1. V4Fe5Ge in #123: PBEsol volume per atom 11.4 Å³/atom
2. Ti3ReSe8 in #164: r2SCAN+rVV10 volume per atom 21.7 Å³/atom
3. NbW6Al in #123, +1.6% biaxial strain parallel to (001): r2SCAN volume per atom 16.3 Å³/atom
4. CuInSnTeSe3 in P1, +1.2% uniaxial strain along [010]: r2SCAN volume per atom 28.5 Å³/atom
5. Ti5Ta in #38: PET-OMat-S (machine-learned potential) volume per atom 17.5 Å³/atom
6. In2Ga2BAs5 in #8, +2% [100] uniaxial strain: HSE06 volume per atom 23.0 Å³/atom
7. Ba2SrMgTe4 in #10: LDA volume per atom 35.4 Å³/atom
8. Ni3Al in I4/mmm: BEEF-vdW volume per atom 11.5 Å³/atom